Computed values

GGA-PBEsol gives tetragonal Cu₂RhTi (I4/mmm) a formation energy of -0.4 eV per atom.

optPBE-vdW gives a (112̄0) thin film of CoIn₂NiSb₂ (~9 Å slab cut parallel to {110} of the cubic parent structure, with Ag occupying the outermost Co sites) a computed energy gap of 0.0 eV.

OFR2 gives cubic AlLa₃O (Pm3̄m) a density of states within about 0.4 eV of the Fermi energy of 0.705 states/eV per atom.

r²SCAN gives a neutral H interstitial in PdAl6Ge2 (P31m) (27-atom cell) a density of states within about 0.4 eV of the Fermi energy of 0.264 states/eV per atom.

HISS predicts that a (001) thin film of AuBiO₂ (slab thickness of about 12 Å, surface indexed in the ordered cell) has a computed energy gap of 2.6 eV.

BLYP predicts that the (100) surface of La4GaSb (C2/c) (12.3 Å film) has a work function φ of 1.6 eV.

vdW-DF-cx predicts that rhombohedral Ag₂Cu₅ (R3̄m) (remark: doubtful: it includes the strain energy of another functional's geometry) has a formation energy of 0.1 eV per atom.

N12-SX gives the (010) orthorhombic HgSeTeZn surface (Pmn2₁) (d_slab = 8.7 Å) (remark: doubtful: this k-mesh is coarse for a metal) an ionization potential (IP) of 5.2 eV.

r²SCAN predicts that a neutral In vacancy (site 4 of 7) in In7As3Sb4 (Cm) (42-atom cell, from the pure elements) has a defect formation enthalpy ΔHf of 2.5 eV.

r2SCAN+rVV10 predicts that triclinic Cu₁₂IrNi (P1̄) has a density of states within about 0.4 eV of the Fermi energy of 0.514 states/eV per atom and an alloy formation enthalpy from the C2/m parent compounds NiCu₆ and IrCu₆ of -2.700 meV per atom.

HISS predicts that the (100) surface of Ba2Mg6In (C2/m) (5.3 Å film) has a computed energy gap of 0.0 eV.

r2SCAN+SOC gives the (110) tetragonal AgSb₅Sn₄ surface (I4/mmm) (d_slab = 12.0 Å) (remark: doubtful: it includes the strain energy of another functional's geometry) a surface energy per unit area of 0.3 J/m2.

mBEEF predicts that a sheet of AgInP2Se6 (P-31c) (4 layers) has an effective mass of electrons of 0.22 mₑ.

HSE06 gives the (010) monoclinic F₂O₃Sr₄ surface (C2/m) (d_slab = 7.2 Å) a computed smallest valence-to-conduction band gap at the same k-point of 3.011 eV.

r2SCANh predicts that a selenium atom occupying an arsenic lattice site in orthorhombic As₂K₂Si (Ibam) (sublattice concentration 1/12) has a computed energy of the lowest unoccupied state relative to the highest occupied state of 1.035 eV, a net spin magnetic moment per cell of 1 Bohr magnetons and a largest single-site spin moment (m_max) of 0.252 Bohr magnetons.

HISS predicts that the (010) monoclinic Ca₂Cu₂Sn surface (C2/c) (d_slab = 11.2 Å) has a density of states within about 0.4 eV of the Fermi energy of 0.288 states/eV per atom.